Compound; Symmetry; Functional; Remark; Formation energy referenced to the Cmc21 phases of CdHg2S2Se and CdHg2Te2Se [meV/atom]
Cd2Hg4SSe2Te3; P1; PBE0-1/3; doubtful: it includes the strain energy of another functional's geometry; 9.366